Lu4SiSe3 (I4/mmm) | r2SCAN | electronic density of states near the Fermi level (within about 0.2 eV): 0.291 states/eV per atom